DFT results

hybrid DFT (HSE06) gives a neutral Ta-on-Nb antisite in TaNb4Si3 [C2/c] (32-atom cell) a near-Fermi-level density of states (DOS, window half-width ≈ 0.4 eV) of 0.409 states/eV per atom.